Simulation summary

DFT-HSE06 run on KLaFe2O6 [P4/mmm], neutral K vacancy, 40-atom cell finished: density of states within about 0.4 eV of the Fermi level = 0.083 states/eV per atom, spin polarisation near the Fermi level = 96.90 %, net spin moment of the cell = 31 μB, largest spin moment on one atom = 3.545 μB